Crystal, System, Theory, Remark, Result
a free-standing (001) film of 6 cation layers cut from polar orthorhombic (Pca21) HfO2, "polar axis c, 1×2 cell, with 2 × (OH⁻ added on the positive face and H⁺ added on the negative face), doped with 2 Dy for Hf and 1 O vacancy per 52 Å² cell, dopants in the outermost cation layer at the polarization's negative face", one-shot HSE06 on r²SCAN+rVV10 orbitals and geometries, the same calculation in r2SCAN+rVV10 missed its lab check; the doped film is only metastable with the dopants in the middle, segregation energy from the film's middle (negative if favorable) -0.267 eV per Dy
Σ5 (310)[001] symmetric tilt grain boundary in CsCl-type RuAl, -, r2SCAN, not checked against measurements, interfacial work of separation 3.66 J/m^2
"AlN (wurtzite), Sb content 16.7% of cation sites", "fully relaxed, single Al40Sb8N48 SQS, single domain", HSE06, the same calculation in r2SCAN+rVV10 missed its lab check, "piezoelectric charge constant d33 3.7 pm/V; piezoelectric charge constant d31 -1.0 pm/V; piezoelectric charge constant d15 -1.3 pm/V; substrate-clamped piezoelectric response d33,f along c 3.11 pm/V"
"slab model of the orthorhombic Pca21 Hf0.5Zr0.5O2 (111) surface (free-standing, 5 cation layers)", "c as the polar axis, Hf layers alternating with Zr layers, each surface carrying 3 adsorbed NH3 per 45 Å²", r²SCAN on r²SCAN+rVV10 geometries, not checked against measurements; includes the effect of the field from its faces' net charge, "slab energy in excess of the bulk crystal and free NH3 at 0 K, divided by the total area of both surfaces 0.445 J/m^2; E − E_ref (ref.: bulk monoclinic P21/c with isolated NH3 at 0 K) 180.8 meV per cation; ΔE_ads per NH3 vs. the bare slab (exothermic if negative) -0.914 eV"
HCO on ethylbenzene-modified Ru(0001) (1.3 ethylbenzene molecules nm⁻²), "1.59 nm² cell, PhEt: ethylbenzene", rev-vdW-DF2, an adsorbed state may be short-lived, net adsorbate charge (Bader partitioning of the electron density) -0.51 e; work-function difference between the surface with and without the adsorbate -0.01 eV; highest harmonic vibrational frequency of the adsorbate 2827 cm-1
Al(N(CH3)2)3Cl* → Al(N(CH3)2)3* + Cl* on the Al/Ni-terminated NiAl(110) surface, -, r²SCAN+rVV10//rev-vdW-DF2, the same calculation in rev-vdW-DF2 missed its lab check, transition-state energy relative to the adsorbed reactant 0.67 eV
CH3I adsorbed on Si-terminated tetragonal WSi2(112), -, detailed balance with unit sticking on optB88-vdW//rev-vdW-DF2, the same calculation in rev-vdW-DF2 missed its lab check on binding energies, "desorption rate constant at 200 °C, log10(k/s⁻¹) 9.5; desorption rate constant at 300 °C, log10(k/s⁻¹) 10.3; desorption rate constant at 400 °C, log10(k/s⁻¹) 10.9"
clean Cu(111), "reaction [C2H5O]* + MoCl5 → Cl* + [C2H5O]MoCl4* at a full inhibitor layer of ethanol (bound by EtOH → C2H5O* + ½ H2; 4.7 per nm²), in-plane cell area 1.48 nm², pressure of the gas 10 Pa", transition-state theory on rev-vdW-DF2//r²SCAN+rVV10, "not checked against measurements; no saddle was found; the product can fall back, so it assumes a further step that takes 1 s; the products lie above the transition state; with estimated vibrations", "log10(net TOF / s⁻¹) at 250 °C, without competing reactions 3.8; log10(net TOF / s⁻¹) at 400 °C, without competing reactions 3.2; log10(net TOF / s⁻¹) at 550 °C, without competing reactions 1.5"
fcc Cu(111) / bcc W(110) junction, "written bottom/top, 10:8 surface unit cells matched, mismatch strain up to 1.2%, each crystal twisted by 6° from the previous one (close-packed rows)", r2SCAN, an idealized interface, lower copper net Bader charge per unit area -2.1 e/nm²; areal Bader charge density of the top W 2.1 e/nm²
anatase TiO2 with 4 Al for Ti and 4 Sb for Ti in 8 formula units, "lowest arrangement found, stress-free, space group P2/c, the ideal anatase cell's axes a ≤ b", PBEsol on r²SCAN+rVV10 geometries, this method missed its lab check, a-axis high-frequency permittivity ε∞ 3.62; ion-clamped dielectric constant along b 3.62; ε^∞_cc 3.76
F⁻-mediated splitting of GeH(OH)2-SiH3 (SiGe model cluster) at its Ge–Si bond under aqueous conditions, "3 additional explicit water molecules, 1 M etchant, associative mechanism", B3LYP-D4/C-PCM, this method missed its lab check; ωB97M-V's barriers for Ge and SiGe are far above those from measured etch rates, ΔG(lower → upper point) at T = 25 °C using the barrier-determining pair from ωB97M-V 153.3 kJ/mol
gas-phase ion-pair formation e⁻ + PtMe2 → PtMe⁻ + CH3⁺ + e⁻, -, r²SCAN-D4//ωB97X-D3(BJ), not checked against measurements, thermochemical threshold at 0 K 11.35 eV
cleavage of the Mo(CO)4–CO bond in gas-phase Mo(CO)5, -, B2GP-PLYP-D3(BJ)//ωB97X-D3(BJ), not checked against measurements, bond dissociation energy at 0 K 1.67 eV
gas-phase ion-pair dissociation e⁻ + FeF2(CO)4 → FeF(CO)4⁺ + F⁻ + e⁻, -, B2GP-PLYP-D3(BJ)//ωB97X-D3(BJ), not checked against measurements; a ground state's spin is unsure, thermochemical threshold at 0 K 7.68 eV
β-Si3N4(0001) surface with 6.0 NH2 and 6.0 NH groups per nm², "Hf atom (in C3H9HfO3; bonded to 3 O, and to 4 N of the surface) of the adsorbed product of the step N-H* + Hf(OMe)4 → N-Hf(OMe)3* + MeOH, surface coverage 0.67 nm⁻²", r²SCAN+rVV10, the product may have lower forms, d_min(Hf–O) 2.00 Å; longest Hf–O bond length 2.04 Å; shortest Hf–N bond length to the surface 2.17 Å; d_max(Hf–N_surf) 2.62 Å; Δz above the uppermost heavy atom of the adsorbate-free surface 0.7 Å
Bi-doped polar orthorhombic ZrO2 (Pca2₁) with Bi on 6.25% of cation sites and charge-compensating vacancies on 1.56% of O sites, "stress-free, one Zr30Bi2O63 SQS, most favourable unconstrained ferroelectric reversal path identified in a cell of 32 f.u.", r²SCAN+rVV10, -, saddle-point volume per cation site 34.50 Å3; calculated bandgap (at the transition state) 3.3 eV